Computed values

crystal	space group	case	functional	ionization energy [eV]
Ga(IO3)3	P63	(10-10) surface	r2SCAN	7.84
GaGeSe (0001)	R-3m	-	r²SCAN+rVV10	5.16